Simulation summary

Compound	Symmetry	Case	Functional	Remark	Result
AgGeSiP3	Cm	(010) surface, 7.5 Å film	HSE06	doubtful: it includes the strain energy of another functional's geometry	surface energy 0.6 J/m2
PdNb2Se5S	Cm	-	HSE06+D3(BJ)	doubtful: it includes the strain energy of another functional's geometry	formation energy -0.8 eV/atom
trigonal HfV3Al2C2	P3m1, trigonal	substitutional Mo on the vanadium site (site 3 of 3), 1 in 12	HSE06	-	substitution energy 0.6 eV
tetragonal Ti4Pt3NiGe4	P-4m2, tetragonal	substitutional Sb on the Ge site (4-fold site), 1 in 16	r²SCAN	-	lattice constant a 4.145 Å; lattice constant c 11.90 Å; mean distance from the doped site to its 4 nearest neighbours 2.629 Å; change in volume per atom 0.907 %
monoclinic TeS2	C2, monoclinic	2D sheet, 2 layers	LDA	-	ionization energy 5.8 eV
AcLaTl2Te4	P2/m	-	PBEsol	-	hole mass (harmonic mean over directions) 0.246 m_e; shear modulus (Hill average) 17.05 GPa; Young's modulus (Hill average) 43.36 GPa; highest zone-centre vibration of the computed cell 128.5 cm⁻¹; Poisson's ratio (Hill average) 0.272; longitudinal speed of sound in a polycrystal 2.755 km/s
rhombohedral Na3SmBr6	R-3, rhombohedral	-	MS-B86bl	-	largest spin moment on one atom 5.077 μB
(110)-oriented cubic TiMo3 surface	Fm-3m, cubic	4.4 Å film	r2SCAN+SOC	-	work function 4.5 eV